First-principles data

The (11-20) facet of rhombohedral La2CuSi (R3m, rhombohedral) (d_slab = 4.2 Å) was studied in HSE06 (remark: doubtful: it includes the strain energy of another functional's geometry), where its surface energy equals 0.9 J/m². rhombohedral Na4InRh3Se8 (R-3m, rhombohedral) was studied in PET-OMat-S (machine-learned potential), where its bulk modulus equals 50 GPa. Within r2SCAN+D3(BJ)-ATM, the (11-20) surface of RhAl3S6 (R-3) (12.0 Å film) is found to have a computed smallest direct gap of 0.854 eV. Within r2SCAN, monoclinic ordered LaZnSi0.25Ge0.75 (C2, monoclinic) is found to have a transverse speed of sound in a polycrystal of 2.939 km/s and an elastic Debye temperature of 340.2 K. Within PET-OMat-S (machine-learned potential), a neutral Hf vacancy in Hf2Fe3Sn (P63/mmc) (36-atom cell, from the pure elements) is found to have a formation energy of 2.7 eV. Within WC, the (100) facet of orthorhombic NbRu5 (Cmmm, orthorhombic) (d_slab = 7.6 Å) (remark: doubtful: it includes the strain energy of another functional's geometry) is found to have a surface energy of 3.2 J/m². tetragonal V3Cr2Al (P4/mmm, tetragonal) was studied in AM05, where its density of states within about 0.4 eV of the Fermi level equals 0.866 states/eV per atom. Within r2SCAN+D3(BJ), a nanosheet of rhombohedral ordered Zr0.25Ti0.75Se2 (R-3m, rhombohedral) (2-layer-thick film) is found to have a work function of 5.5 eV. Within HSE06+D3(BJ), monoclinic ordered Hf0.75Zr0.25S1.25Te0.75 (Pm, monoclinic) is found to have a computed gap between filled and empty levels of 0.019 eV. Within LDA, the (100) facet of monoclinic Ca3Mg2Al7 (C2/m, monoclinic) (d_slab = 13.8 Å) (remark: doubtful: it includes the strain energy of another functional's geometry) is found to have a surface energy of 1.0 J/m². trigonal Cs2KI3 (P-3m1, trigonal) was studied in EV93, where its mean electronic relative permittivity equals 2.630, its long-wavelength refractive index (mean over directions) equals 1.622 and its birefringence (extraordinary less ordinary index) equals 0.007. Within PBE0-1/3, Bi_Si in hexagonal La3CuSiS7 (P63, hexagonal) (1 out of 4) (remark: doubtful) is found to have a computed widest gap near the Fermi level of 1.942 eV.